We ran rev-vdW-DF2//r2SCAN+rVV10 on the reaction H* + H* → H2(g) (recombinative desorption) at two neighbouring rebonded atoms at a step's foot (Ge-H and Ge-H) on 2×1-reconstructed Si(001) with rebonded SB steps, otherwise Cl-terminated (A = 4.73 nm² per surface cell) (remark: r2SCAN+rVV10 missed its lab check on barriers; a state with two lone dangling bonds may have a lower, spin-polarized form; its electronic state is in doubt) and found that its reverse barrier from the adsorbed products is -0.05 eV.

When the etch step (*Si)Si(OH)3 + H2O(g) → *SiH + Si(OH)4(g) (H2O breaking the last Si-Si back bond; once the site has reacted with 2 H2O) on H-Si(111) surface with each top Si atom singly terminated (simulation cell of 1.15 nm²) is calculated with HSE06-D3(BJ)//r2SCAN+rVV10 with a CCSD(T) cluster correction (remark: r2SCAN+rVV10 missed its lab check on barriers; may include the relief of strain in an etched pit), the reverse barrier from the adsorbed products is 2.97 eV.

When the etch step (*O)SiF3 + PF5(g) → *OPF4 + SiF4(g) (PF5 breaking the last Si-O back bond; once the site has reacted with 1 HF) on α-quartz SiO2(0001) with 9.7 geminal silanols per nm² (1.44 nm² cell) is calculated with HSE06-D3(BJ)//r2SCAN+rVV10 (remark: r2SCAN+rVV10 missed its lab check on barriers; other bonds change too; the saddle covers only part of the step), the reverse barrier from the adsorbed products is 1.14 eV.

When the etch step (*N)2SiF2 + HF(g) → (*N)SiF3 + *NH (HF breaking the Si-N back bond; once the site has reacted with 1 HF; the site also has a dative bond to *NH2) on β-Si3N4(0001) with F and NH coverages of 6.0 and 6.0 nm⁻² (simulation cell of 1.50 nm²) is calculated with HSE06-D3(BJ)//r2SCAN+rVV10 with a CCSD(T) cluster correction (remark: r2SCAN+rVV10 missed its lab check on barriers; other bonds change too), the energy barrier for the reverse reaction is 2.43 eV.

When a Si dangling bond (backed by three Si, a centre of the Pb family) near the interface of Si(110)/SiO2 system (0.9 Å into the Si from interface 1, total charge 0, reaction: Si• + NH3 → Si-NH2 + H) is calculated with HISS (remark: one path at one site in one model; the released atom ends up bonded, not free; an end point may not be fully relaxed; more than one step, with one saddle converged; not checked against measurements), the barrier height for the reverse reaction is 0.75 eV.

We ran r2SCAN+rVV10 on a Si_3≡C• defect near the interface of SiO2 on the polar faces of 4H-SiC (0.8 Å into the 4H-SiC from interface 2, the C face, (000-1), of 4H-SiC against SiO2, total charge 0, reaction: C• + H2 → C-H + H) (remark: one path at one site in one model; the products have a lower arrangement; the same calculation in HSE06 missed its lab check) and found that its barrier height for the reverse reaction is 0.15 eV and its energy of reaction (final minus initial state) is -0.10 eV.